Simulation summary

Q: What does AM05 give for tetragonal ordered AgNiAs₀.₅P₀.₅ (P4mm, tetragonal)?
A: The electronic DOS in a window of about ±0.2 eV centered on the Fermi energy is 0.704 states/eV per atom.